Within r2SCAN+rVV10, the reaction Al-O + NH3 → Al-NH2 + H-O of one molecule with one Al-O bond in non-crystalline Zr2Al2O7 (at one 1.96 Å bond picked as typical, with the attacked Al bonded to 5 O, and the leaving O to 1 Al and 2 Zr at angles of 102° and 139° to the bond, in the product) (remark: a learned potential made the glass; other bonds change too; the attacked bond doesn't fully break) is found to have a distance from the attacked Al to the leaving O of 2.39 Å, a distance from the attacked Al to the molecule's N of 1.91 Å, a distance from the molecule's N to the transferred H of 3.71 Å and a distance from the leaving O to the transferred H of 0.99 Å.
The reaction Al-O + H2O → Al-OH + H-O of one molecule with one Al-O bond in amorphous Al3O3N (at one 1.72 Å bond picked as typical, with the attacked Al bonded to 3 O and 1 N, and the leaving O to 3 Al at angles of 109° and 144° to the bond, in the product) was studied in r2SCAN+rVV10 (remark: a learned potential made the glass; other bonds change too; the attacked bond doesn't fully break), where its distance from the attacked Al to the leaving O equals 1.87 Å, its distance from the attacked Al to the molecule's O equals 1.84 Å, its distance from the molecule's O to the transferred H equals 1.83 Å and its distance from the leaving O to the transferred H equals 0.98 Å.